First-principles data

We ran r²SCAN on PbRb2Si3O9 (space group No. 176) and found that its mean Bader effective charge QB of Rb is 0.89 e, its mean Bader effective charge QB of Pb is 2.37 e, its mean Bader effective charge QB of Si is 3.32 e and its mean Bader effective charge QB of O is -1.57 e.
When SnInIrSr (space group No. 160) is calculated with r²SCAN, the calculated band gap with SOC is 0.00 eV.
We ran HSE on Sm3ONSe2 (space group No. 12) (remark: 4f levels left out) and found that its calculated E_gap is 2.9 eV.
When Zn3PAt3 (space group Pm) is calculated with HSE, the calculated Eg (direct) is 2.11 eV, the calculated band gap with SOC is 1.30 eV and the calculated smallest same-k valence-to-conduction gap with SOC is 1.30 eV.
When Ni2IrPdAl4 (space group R-3m) is calculated with r²SCAN, the mean Bader effective charge QB of Ni is -1.05 e, the mean Bader effective charge QB of Ir is -3.54 e, the mean Bader effective charge QB of Pd is -2.38 e and the mean Bader effective charge QB of Al is 2.00 e.
When NiCo2 (space group No. 71) is calculated with r²SCAN, the electron occupation of the 3d subshell per cobalt atom is 7.7, the normalized first moment of the occupied Co 3d projected density of states about EF is -2.91 eV, the electron occupation of the 3d subshell per nickel atom is 8.8 and the normalized first moment of the occupied Ni 3d projected density of states about EF is -2.40 eV.
When Sc6CoBr10 (space group No. 2) is calculated with r2SCAN+rVV10, the me* is 47.00 m0.
We ran r²SCAN on In2Sr2BaO6 (space group No. 139) and found that its me* is 0.38 m0.